Simulation summary

| formula | symmetry | functional | result |
|---|---|---|---|
| Ba3Zn4Si2 | C2/m | r2SCAN | DOS at EF 0.49 per eV per atom |
| UReB3 | P6_3/mmc | r2SCAN | EFG Vzz (Re) -8.84 ×10²¹ V/m²; Re quadrupolar asymmetry parameter ηQ 0.04; magnitude of CQ(Re) 414 MHz; highest-frequency Re NQR line 124 MHz; EFG Vzz (B) 0.62 ×10²¹ V/m²; B quadrupolar asymmetry parameter ηQ 0.10 |
| SrYBi | I4/mmm | r²SCAN+rVV10 | (ρλ)_max (worst transport axis) 153 ×10⁻¹⁶ Ω m²; transport spin polarization 48 % |
| Ag3CuF8 | C222 | r2SCAN | V/N 15.8 Å3/atom |
| Ba2InGe2 | C2/m | r2SCAN | unscreened Drude plasma frequency ħω_p 1.98 eV; minimum unscreened plasma energy over polarizations 1.84 eV; lowest plasmon energy 10.64 eV; total solar absorptance of an opaque surface 57 %; light transmittance τv of a 10 nm layer 30 %; hyperbolic bandwidth 0.00 eV |
| CaAg2P4O12 | P4/nbm | r2SCAN | average Bader volume of Ag 18.6 Å³; average Bader volume of Ca 11.9 Å³; average Bader volume of P 2.9 Å³; average Bader volume of O 14.7 Å³ |
| CsNiPdF5 | Imma | r²SCAN+U | a-axis hole effective mass 0.49 m₀; effective mass of holes in the c direction 13 m₀; hole effective mass along the b axis 20 m₀ |
| Ga7Sn | I4/mmm | r2SCAN | ΔEf 0.17 eV atom⁻¹ |